DFT results

compound; space group; system; functional; remark; result
otherwise hydrogen-covered silicon (001)-(2×1) surface; -; reaction Cl* + H* → HCl(g) (recombinative desorption) at facing atoms of two dimer rows (Si-Cl and Ge-H), surface supercell of 2.36 nm²; RPBE//r2SCAN+rVV10; "not checked against measurements; a state with two lone dangling bonds may have a lower, spin-polarized form"; reaction energy (to the separated products) 2.46 eV
Ir6Sn5B2; P-62m; r2SCAN-optimized geometry; r2SCAN; -; "product ρλ of resistivity and mean free path (constant mean free path, along a) 37.2 ×10⁻¹⁶ Ω m²; product ρλ of resistivity and mean free path (constant mean free path, along c) 19.9 ×10⁻¹⁶ Ω m²; product ρλ of resistivity and mean free path (constant mean free path, from the conductivity's mean over directions) 28.8 ×10⁻¹⁶ Ω m²"
C vacancy near the interface of SiO2 on the (0001) and (000-1) faces of 4H-SiC; -; 3.1 Å into the 4H-SiC from interface 2, the C face, (000-1), of 4H-SiC against SiO2, at a site bonded to 4 Si, Fermi level at the VBM of 4H-SiC, against graphite; HISS; "one site in one model; not checked against measurements"; "formation energy (charge +2) 1.45 eV; formation energy (charge +1) 3.07 eV; formation energy (charge -1) 7.84 eV; formation energy (charge -2) 11.09 eV"
clean Ru(0001) vs. amorphous SiO2 with 4.1 OH/nm²; -; "initial uptake of AlCl3 after the inhibitor (dimethylamino)trimethylsilane (100 Pa; a layer with a one-molecule gap in each cell wherever it stays), p_precursor = 10 Pa"; transition-state theory on r2SCAN+rVV10 (no better than guessing on published processes); "this method missed its lab check on sticking probabilities; first steps on ideal surfaces, not a film's selectivity; one patch of a glass that a learned potential made; the reference surface relaxed to a lower form; the slab has a lower form; this approach missed its lab check on selectivity; uptake on Ru(0001) may be too high; uptake on SiO2 may be too high"; "log10 of the uptake rate on Ru(0001) over that on SiO2 (150 °C) 0.0; log10 of the uptake rate on Ru(0001) over that on SiO2 (250 °C) 0.0"